We ran r2SCAN on the (110) surface of Y4IrAg3 (P4/mmm) (12.4 Å film) and found that its average nearest-neighbor distance is 2.967 angstrom, its separation of the film's two opposite outermost atomic planes is 10.25 angstrom and its shortest interatomic contact is 2.757 angstrom.
When Zn4RuO6 (R-3c) is calculated with r2SCAN (remark: doubtful), the average DOS within approximately ±0.4 eV of the Fermi level is 0.210 states/eV per atom.
When Ga₂Co₄Mn₂C (I4/mmm) is calculated with PBEsol+SOC, the average DOS within approximately ±0.2 eV of the Fermi level is 0.580 states/eV per atom, the largest single-site spin moment (m_max) is 2.484 μ_B and the maximum absolute local orbital moment is 0.023 μ_B.
We ran WC on the SnTi₃ (100) surface (I4/mmm) (slab thickness = 8.0 Å) (remark: doubtful: it includes the strain energy of another functional's geometry) and found that its surface energy is 1.8 J/m².
When a neutral Li interstitial in V2WMoS8 (P-6m2) (36-atom cell) is calculated with r2SCAN+D3(BJ), the average DOS within approximately ±0.4 eV of the Fermi level is 0.214 states/eV per atom, the spin polarisation in the vicinity of the Fermi level is -56.59 %, the cell spin magnetic moment is 4.715 μ_B and the largest single-site spin moment (m_max) is 0.877 μ_B.
We ran r2SCAN on the Rh₅Ir₃ (110) surface (P4/mmm) (slab thickness = 9.5 Å) and found that its surface energy is 2.9 J/m².
We ran optB88-vdW on Na substituting for Rb in RbKAgP (Amm2) (1 in 8) (remark: doubtful: it includes the strain energy of another functional's geometry) and found that its substitution energy is 0.3 eV.
When GaInCa₂N₂ (P4mm) is calculated with optB86b-vdW, the average DOS within approximately ±0.4 eV of the Fermi level is 0.105 states/eV per atom.
We ran HSEsol on the K2NiF4-type Ca₂SiO₄ (100) surface (I4/mmm) (slab thickness = 8.9 Å) and found that its CBM depth below vacuum is 1.2 eV.
We ran LDA on a neutral Pt vacancy in BaPt4In (F-43m) (24-atom cell, from the pure elements) (remark: doubtful: it includes the strain energy of another functional's geometry) and found that its defect formation energy is 1.6 eV.
We ran r2SCAN+SOC on neutral Zn on the Y site in ZnPt₂Y (P4/mmm) (periodic cell with 32 atoms) and found that its average DOS within approximately ±0.4 eV of the Fermi level is 0.265 states/eV per atom.
When In₄Ni₄Co₄ZrHf₃ (P4̄3m) is calculated with BEEF-vdW (remark: doubtful), the atomic volume is 16 Å³/atom.